DFT results

Calculations on orthorhombic OSY (Cmce) with GGA-PBEsol (remark: doubtful) yield an effective mass of electrons of 0.51 m_e.
With r²SCAN, we obtain for Sb substituting for Si (next to 3 Co, 5 Sc and 1 Si) in Sc3Co2Si3 (Cmcm) (1 in 18) a lattice constant a of 3.942 angstrom, a lattice parameter b of 9.875 angstrom, a cell parameter along the c axis of 12.89 angstrom, an average distance from the dopant site to its 9 nearest neighbors of 2.763 angstrom and a relative change in volume per atom of 1.505 %.
With HSE, we obtain for the (11-20) surface plane of rhombohedral intermetallic Sc4Cu2ZnAl (R-3m) (slab thickness = 4.6 Å) (remark: doubtful: it includes the strain energy of another functional's geometry) an E_surf of 1.40 J/m².
Calculations on a neutral V-on-Fe antisite in V2MoFe (P4/mmm) (32-atom cell) with GGA-PBEsol yield a density of states within about 0.4 eV of the Fermi energy of 0.770 states/eV per atom.
Calculations on a Sc_i^{×} center in rhombohedral scandium gallium oxide ScGaO3 (R3) (simulation box of 40 atoms) with r²SCAN yield a calculated largest eigenvalue gap in the neighborhood of the Fermi level of 2.300 eV and a calculated energy gap between occupied and unoccupied states of 0.000 eV.
Calculations on the (11-20) surface plane of trigonal rubidium lithium mercury fluoride RbLiHgF6 (P312) (slab thickness = 8.1 Å) with GGA-PBEsol (remark: doubtful: the smearing may have much effect on the result) yield an electron affinity of 7.50 eV.
Calculations on a Va_Hg^{×} center in tetragonal sodium mercury selenide Na2HgSe2 (I4/mmm) (25-atom supercell, elemental reference states) with LDA (remark: doubtful: it includes the strain energy of another functional's geometry) yield a defect formation enthalpy ΔH_f of 2.50 eV.
With GGA-PBEsol, we obtain for Fe3Ir8 (C2/m) a longitudinal wave speed c_L in a polycrystal of 5.308 km s⁻¹, a transverse sound velocity v_t of the polycrystalline aggregate of 3.094 km s⁻¹ and a Debye temperature from elastic constants of 431.3 K.
Calculations on orthorhombic strontium copper oxide Sr2CuO3 (Immm) with PBEsol+DMFT yield a long-time d-shell moment in the paramagnet (maximum over sites) of 0.140 μ_B, an instantaneous d-shell moment (maximum over sites) of 0.760 μ_B and a quasiparticle mass enhancement of 1.607.
Calculations on a Va_Ga^{×} center in tetragonal ordered MgIn0.8Ga0.2 (P4/mmm) (simulation box of 40 atoms) with r²SCAN+D3(BJ)-ATM yield a density of states within about 0.4 eV of the Fermi energy of 0.382 states/eV per atom.
Calculations on a N_C^{×} center in rhombohedral CHf2N (R3m) (28-atom supercell, elemental reference states) with PET-MAD-S 1.6 (machine-learned potential) yield a defect formation enthalpy ΔH_f of -2.08 eV.
Calculations on monoclinic HgS2Se2TeZn4 (Pm) with GGA-PBEsol yield a formation enthalpy of -0.52 eV per atom.
Calculations on a Ga_Mo center (6-fold site) in tetragonal molybdenum boride Mo3B2 (P4/mbm) (substitution level 1/18) with HSE yield a density of states within about 0.4 eV of the Fermi energy of 0.372 states/eV per atom.
With AM05, we obtain for the (100) surface plane of tetragonal gallium aluminum nitride GaAl2N3 (I-4m2) (slab thickness = 9.4 Å) a VBM depth below vacuum of 5.50 eV.
Calculations on a Va_Ti^{×} center (14-fold site) in orthorhombic Ge2SiTi5 (Fmmm) (32-atom supercell, elemental reference states) with GGA-PBEsol yield a defect formation enthalpy ΔH_f of 2.59 eV.
With r²SCAN, we obtain for the (10-11) surface plane of hexagonal intermetallic ThCd2 (P6/mmm) (slab thickness = 15.9 Å) a nearest-neighbor distance averaged over all atoms of 3.051 angstrom, a film thickness (nucleus to nucleus) of 14.10 angstrom and a min. internuclear distance of 2.919 angstrom.
Calculations on the (100) surface plane of tetragonal calcium ruthenium arsenide CaRu2As2 (I4/mmm) (slab thickness = 6.2 Å) with WC yield a density of states within about 0.2 eV of the Fermi energy of 0.679 states/eV per atom.
With r²SCAN+rVV10, we obtain for a Hg_Ag center in trigonal silver aluminum sulfide AgAlS2 (P3m1) (substitution level 1/9) an energy of substitution of 1.09 eV.
With GGA-PBEsol, we obtain for rhombohedral C4NSc8 (R-3m) an arithmetic mean of the Voigt and Reuss shear moduli of 69.15 GPa, a Young's modulus E in the Hill approximation of 171.4 GPa, a second-order elastic constant C11 of 231.1 GPa, a second-order elastic constant C12 of 68.79 GPa, a second-order elastic constant C13 of 50.56 GPa and a second-order elastic constant C33 of 192.0 GPa.
With optB88-vdW, we obtain for the (110) surface plane of cubic intermetallic Nb3Rh (Fm-3m) (slab thickness = 9.0 Å) (remark: doubtful: it includes the strain energy of another functional's geometry) an E_surf of 2.42 J/m².
Calculations on the (010) surface plane of orthorhombic silver indium titanium sulfide AgInTiS3 (Cmcm) (slab thickness = 15.1 Å) with r²SCAN yield an electron affinity of 4.37 eV.
With r²SCAN, we obtain for tetragonal intermetallic Ti5Zn4Al (P4/mmm) (remark: doubtful) a formation enthalpy of -0.31 eV per atom.
Calculations on the (10-10) surface of PtAu (P63/mmc) (9.7 Å film) with GGA-PBEsol yield an E_surf of 1.26 J/m².
Calculations on Hg2Zn3SeS3Te (Pm) with Stillinger-Weber (force field) yield an arithmetic mean of the Voigt and Reuss shear moduli of 29.28 GPa, a Young's modulus E in the Hill approximation of 78.22 GPa, a highest Γ-point phonon frequency of the simulation cell of 421.6 cm-1, an enthalpy of mixing ΔH_mix from the R3m end members Hg2Zn3Se4Te and Hg2Zn3S4Te of 0.933 meV atom⁻¹, a VRH Poisson's ratio of 0.336 and a longitudinal wave speed c_L in a polycrystal of 4.382 km s⁻¹.
With rVV10, we obtain for rhombohedral H2ILa (R-3m) (remark: without LO-TO splitting) a highest optical phonon frequency at Γ of 1021 cm-1.
Calculations on a Va_Hf^{×} center in half-Heusler HfRuSb (24-atom supercell, elemental reference states) with r²SCAN+rVV10 (remark: doubtful: it includes the strain energy of another functional's geometry) yield a defect formation enthalpy ΔH_f of 2.95 eV.
With r²SCAN+D3(BJ), we obtain for a Va_Se^{×} center (site 2 of 6) in trigonal titanium hafnium tantalum selenide TiHfTaSe6 (P3m1) (simulation box of 36 atoms) a density of states within about 0.4 eV of the Fermi energy of 0.423 states/eV per atom.
With GGA-PBEsol, we obtain for a Pt_Rh center in cubic manganese rhodium cobalt germanide MnRhCoGe (F-43m) (substitution level 1/8) a density of states within about 0.4 eV of the Fermi energy of 0.418 states/eV per atom, a spin polarization ratio near the Fermi energy of 24.85 %, a net spin magnetization integrated over the cell of 41 μ_B and a highest spin magnetic moment among all atomic sites of 3.382 μ_B.
Calculations on monoclinic osmium aluminum oxide OsAlO4 (P2_1/c) with r²SCAN yield a mean bond length at the Al site for 6-fold coordination of 1.907 angstrom.
With r²SCAN, we obtain for orthorhombic SSeW (Pmma) (remark: doubtful: it includes the strain energy of another functional's geometry) a formation enthalpy of -0.75 eV per atom.
Calculations on a Si_B center in monoclinic Al2BInP4 (C2) (substitution level 1/6) with HSE yield an energy of substitution of -0.59 eV.
Calculations on Fe substituting for Mo (next to 4 S and 2 Se) in Mo3VS4Se4 (Imm2) (1 in 6) with MACE-MPA-0 (machine-learned potential) (remark: doubtful: it includes the strain energy of another functional's geometry) yield an energy of substitution of 1.77 eV.